At the r2SCAN+rVV10 level, a neutral N vacancy defect (Vac_{N}) (site 9 of 16) in Si2GeN4 [#1] (28-atom host supercell) (remark: doubtful) shows a total magnetization of the cell of 0.500 Bohr magnetons and a highest spin magnetic moment among all atomic sites of 0.047 Bohr magnetons.
At the DFT-LDA level, a 2D sheet of alpha-argentic fluoride (N = 4 layers) shows a DOS near E_F (about ±0.2 eV) of 0.575 states/eV per atom.
At the LDA (VWN) level, titanium(III) nitride (001) (film thickness 6.4 Å) (remark: doubtful: it includes the strain energy of another functional's geometry) shows a γ_surf of 1.8 J/m².
According to GGA-PBEsol, substitutional S on the Br site (S_{Br}) in YBi2O4Br [#123] (substitution level 1/4) (remark: doubtful: the moment doesn't fit the electron count, so bands are partly filled on this k-mesh) has a computed widest band gap in the vicinity of the Fermi level of 0.871 eV and a computed electronic gap between occupied and empty levels of 0.000 eV.
According to GGA-PBEsol, Si5Ge3 [P-43m] has a volume of 21 Å3/atom.
According to GGA-PBEsol, substitutional C on the Ge site (C_{Ge}) in GeSi5 [#2] (substitution level 1/4) has a computed electronic gap between occupied and empty levels of 0.047 eV.
At the GGA-PBE level, ordered InAs0.5Sb0.5 (100) [#31] (film thickness 9.1 Å) shows an electron affinity χ of 4.0 eV.
According to WC, Ga2NAs (11-20) [#156] (film thickness 7.3 Å) has an E_vac − E_VBM of 5.0 eV.
At the PBE+D3(BJ) level, a 2D sheet of 2H-tantalum disulphide [#194] (N = 2 layers) shows a mean nearest-neighbour distance of 2.470 Å, a vertical distance between the top and bottom atoms of 9.178 Å and a mean interlayer spacing ⟨d⟩ of 6.035 Å.
At the MACE-MPA-0+D3(BJ) (machine-learned potential) level, neutral antisite Ge on the Si sublattice (Ge_{Si}) in ordered Si0.5Ge0.5O2 [#65] (vs. pure elements, 24 atoms/cell) shows an E_f of 3.1 eV.
At the HSE06@PBE level, a 2D sheet of gallium monosulfide [#166] (N = 3 layers) shows an electron affinity χ of 3.6 eV.
According to GGA-PBEsol, a substitutional Pt atom (Pt_{Co}) in hcp cobalt metal (substitution level 1/36) has an a-axis lattice constant of 2.472 Å, a lattice constant c of 3.987 Å, an average distance from the dopant site to its 12 nearest neighbors of 2.508 Å and a ΔV/V (per-atom volumes) of 1.569 %.